DFT results

We ran r²SCAN+rVV10 on an antimony-for-platinum substitution (next to 2 S and 4 Se) in ordered PtS₀.₅Se₁.₅ in No. 6 (12.5% Sb) and found that its electronic density of states near the Fermi level (within about 0.4 eV) is 0.283 states/eV per atom. We ran TPSS on the chromium tungsten molybdenum nitride Cr₂WMoN₄ in No. 156 and found that its electronic density of states near the Fermi level (within about 0.4 eV) is 0.586 states/eV per atom. We ran GGA-PBEsol on intermetallic MnFe₂Co₂Ni₇ in No. 10 and found that its electronic density of states near the Fermi level (within about 0.4 eV) is 0.947 states/eV per atom, its spin polarization around the Fermi energy is -17.80 %, its largest on-site spin moment is 2.841 Bohr magnetons and its energy relative to the composition-weighted average of Mn₃Co₂Ni₇ and Fe₃Co₂Ni₇ in their P2/m forms is 1.518 meV per atom. When Ta₄CN in No. 164 is calculated with r²SCAN, the electronic density of states near the Fermi level (within about 0.4 eV) is 0.345 states/eV per atom. We ran r²SCAN on neutral interstitial boron in zirconium titanium silicide Zr₃Ti₂Si₃ in No. 193 (32-atom cell) and found that its electronic density of states near the Fermi level (within about 0.4 eV) is 0.563 states/eV per atom. When a zirconium-for-titanium substitution (site 4 of 4) in Ti₇CN₆ in No. 166 (4.76% Zr) is calculated with GGA-PBE, the electronic density of states near the Fermi level (within about 0.4 eV) is 0.388 states/eV per atom. We ran GGA-PBEsol on the palladium indium antimonide Pd₂InSb in No. 123 and found that its electronic density of states near the Fermi level (within about 0.4 eV) is 0.393 states/eV per atom. When a gallium-for-silicon substitution in molybdenum nickel silicide MoNiSi in No. 216 (25% Ga) is calculated with GGA-PBEsol, the electronic density of states near the Fermi level (within about 0.4 eV) is 1.088 states/eV per atom, the spin polarization around the Fermi energy is 21.65 %, the net spin magnetization integrated over the cell is 5.115 Bohr magnetons and the largest on-site spin moment is 0.948 Bohr magnetons. When a neutral hafnium vacancy (site 3 of 3) in Hf₃Ti₂Se₆Te₄ in No. 156 (45-atom cell) is calculated with PBE+D3(BJ), the electronic density of states near the Fermi level (within about 0.4 eV) is 0.307 states/eV per atom. When a neutral silicon vacancy (8-fold site) in strontium silicide Sr₅Si₃ in No. 140 (32-atom cell) is calculated with GGA-PBEsol, the electronic density of states near the Fermi level (within about 0.4 eV) is 0.486 states/eV per atom. We ran PBE+D3(BJ) on a neutral sulfur vacancy in Janus PtSSe (27-atom cell) (remark: doubtful) and found that its electronic density of states near the Fermi level (within about 0.4 eV) is 0.282 states/eV per atom. We ran GGA-PBE on Sc2PBr3 in P4/mmm and found that its electronic density of states near the Fermi level (within about 0.4 eV) is 0.328 states/eV per atom. We ran GGA-PBE on TiWAl6 in C2/m and found that its electronic density of states near the Fermi level (within about 0.4 eV) is 0.304 states/eV per atom. When zinc-blende GaBi is calculated with PBEsol+D3, the electronic density of states near the Fermi level (within about 0.4 eV) is 0.102 states/eV per atom. When a neutral titanium vacancy in γ-TiAl (32-atom cell) is calculated with GGA-PBEsol, the electronic density of states near the Fermi level (within about 0.4 eV) is 0.923 states/eV per atom. We ran rev-vdW-DF2 on a lead-for-niobium substitution in VNbCN in No. 156 (25% Pb) and found that its electronic density of states near the Fermi level (within about 0.4 eV) is 0.514 states/eV per atom. We ran r²SCAN on a hafnium-for-zirconium substitution in intermetallic ZrV₂ in No. 141 (under +2.4% of biaxial strain in the (001) plane, 1 in 8) and found that its electronic density of states near the Fermi level (within about 0.4 eV) is 1.683 states/eV per atom. We ran DFT-LDA on Ni substituting for Fe in Cr3Fe3Ir2 in P-6m2 (1 in 9) and found that its electronic density of states near the Fermi level (within about 0.4 eV) is 1.046 states/eV per atom. We ran r²SCAN on a neutral vanadium vacancy in titanium vanadium carbide TiVC₂ in No. 166 (28-atom cell) and found that its electronic density of states near the Fermi level (within about 0.4 eV) is 0.307 states/eV per atom. When a scandium-for-zirconium substitution in zirconium nickel arsenide Zr₂NiAs₂ in No. 194 (8.33% Sc) is calculated with GGA-PBEsol (remark: doubtful: the k-mesh, or the interpolation on it, may be too coarse), the electronic density of states near the Fermi level (within about 0.4 eV) is 0.240 states/eV per atom. We ran GGA-PBEsol on a neutral germanium vacancy (site 4 of 6) in Ge₃C in No. 156 (32-atom cell) (remark: doubtful) and found that its electronic density of states near the Fermi level (within about 0.4 eV) is 0.176 states/eV per atom. When an oxygen-for-nitrogen substitution (site 2 of 2) in delta-MoN in No. 186 (12.5% O) is calculated with GGA-PBEsol, the electronic density of states near the Fermi level (within about 0.4 eV) is 0.379 states/eV per atom. When a neutral tungsten vacancy in WGeSi in No. 63 (36-atom cell) is calculated with GGA-PBE, the electronic density of states near the Fermi level (within about 0.4 eV) is 0.165 states/eV per atom. When TaMoS4 in P-6m2 (under +1% of biaxial strain in the (0001) plane) is calculated with r²SCAN+rVV10, the electronic density of states near the Fermi level (within about 0.4 eV) is 0.323 states/eV per atom.